Simulation summary

Within r2SCAN meta-GGA, Ca4Al3Si (Pmm2) is found to have an a-axis lattice constant of 4.199 Å, a lattice parameter b of 4.546 Å and a lattice constant c of 11.42 Å.

The (110) surface of IrRh2Ni2Al5 (P4/mmm) (4.2 Å film) was studied in PET-OMat-S (machine-learned potential), where its surface energy equals 1.72 J/m².